monoclinic lutetium niobate (LuNbO$_4$) [C2/m] / TM / theoretical smallest direct gap: 3.668 eV